Calculated properties

Within HISS, ZrTiZn10 (C2/m) is found to have a transverse speed of sound in a polycrystal of 2.762 km/s and an elastic Debye temperature of 367.2 K. Within GGA-PBEsol, ordered Si₀.₅Ge₀.₅ (#58) is found to have a transverse speed of sound in a polycrystal of 3.781 km/s and an elastic Debye temperature of 449.7 K.